Simulation summary

At the DFT-HSE06 level, InCs2SbI6 in No. 12 shows a calculated bandgap of 0.41 eV.

At the r²SCAN0 level, BeCO3 (beryllium carbonate) in No. 39 shows a calculated bandgap of 9.20 eV.

At the r²SCAN+rVV10 level, La4Bi4O3S8F in I-42m shows a calculated bandgap of 0.00 eV.

At the DFT-r2SCAN level, Ca3Li4F10 in No. 71 shows a calculated bandgap of 8.13 eV.

According to DFT-HSE06, Bi2ZnBa2 in No. 72 has a calculated bandgap of 0.55 eV.

At the DFT-HSE06 level, PdCs2ICl5 in No. 107 shows a calculated bandgap of 1.95 eV.

According to an optimally tuned hybrid with spin-orbit coupling, Rb2O (dirubidium oxide) in No. 174 has a calculated bandgap of 3.70 eV.

According to DFT-HSE06, HfPbF6 in No. 148 has a calculated bandgap of 7.07 eV.

At the DFT-PBE level, LuAgS2 in No. 166 shows a calculated bandgap of 1.95 eV.

At the DFT-HSE06 level, KCs2Sb in No. 216 shows a calculated bandgap of 1.58 eV.

According to DFT-r2SCAN, Na2Pb2O3 in I213 has a calculated bandgap of 1.44 eV.

According to DFT-HSE06, imiterite (HgAg2S2) in No. 14 has a calculated bandgap of 1.46 eV.

According to DFT-HSE06, orthorhombic BiSbSe3 in No. 62 has a calculated bandgap of 1.35 eV.

According to r²SCAN+rVV10, beta-Fe2O(PO4) in I41/amd has a calculated bandgap of 0.00 eV.

At the DFT-HSE06 level, SiO4 in No. 141 shows a calculated bandgap of 4.59 eV.

According to DFT-HSE06, TeOF2 in No. 62 has a calculated bandgap of 5.12 eV.

According to rev-vdW-DF2, ZrCl in R-3m has a calculated bandgap of 0.00 eV.

According to DFT-r2SCAN, K4As2O7I2 in C2 has a calculated bandgap of 2.18 eV.

At the DFT-HSE06 level, Ba(OH)2·2H2O in No. 6 shows a calculated bandgap of 6.40 eV.

According to DFT-HSE06, NaRb3O in No. 221 has a calculated bandgap of 0.40 eV.

At the DFT-r2SCAN level, LuMg2TaO6 in R3 shows a calculated bandgap of 4.95 eV.

At the DFT-HSE06 level, Cs3LaF6 in R-3 shows a calculated bandgap of 7.72 eV.

According to DFT-HSE06, ThPt2Se4 in No. 88 has a calculated bandgap of 1.57 eV.

According to DFT-HSE06, ScNaSe2 in No. 166 has a calculated bandgap of 2.18 eV.